Mg2Rh5AgB2 (space group P4/mbm) / r2SCAN / ε″ (interband, 0.5 eV): 42 / ε″ (interband, 0.75 eV): 31 / ε″ (interband, 1 eV): 31 / ε″ (interband, 1.25 eV): 26 / ε″ (interband, 1.5 eV): 26 / ε″ (interband, 2 eV): 19